Simulation summary

r2SCAN+rVV10 predicts that near-interface V_O for SiO2 on the polar c-plane faces of 4H-SiC (3.1 Å into the amorphous SiO2 from interface 1, the Si face, (0001), of 4H-SiC against SiO2, total charge 0, reaction: Si-Si + NH3 → Si-NH2 + H-Si) (remark: one path at one site in one model; the bonds that change differ from those named; an end point may not be fully relaxed; the products have a lower arrangement; not checked against measurements) has a backward barrier of 1.98 eV.